DFT results

compound; system; method; remark; result
ferroelectric orthorhombic hafnia; N-H pair (N_O–H_i), lowest-energy configuration for each charge state; DFT-r2SCAN; not checked against measurements; "lowest principal elastic dipole moment at charge 0 (positive sign: defect expands the lattice) 1.3 eV; middle principal value of the elastic dipole tensor Pij at q = 0 (positive = expands the crystal) 4.0 eV; maximum eigenvalue of the elastic dipole tensor Pij for q = 0 (positive = expansive) 5.1 eV"
4H-silicon carbide; Si-site Mg, lowest-energy configuration for each charge state; DD-r²SCAN; not checked against measurements; "min eig(Pij), elastic dipole tensor, q = -2, EF − E_VBM = 0 (positive for expansion) 9.8 eV; middle principal elastic dipole moment at charge -2, Fermi level at VBM (sign convention: positive expands the crystal) 9.8 eV; largest principal elastic dipole component, q = -2, Fermi level referenced to and set at the VBM (positive sign for lattice dilation) 15.9 eV"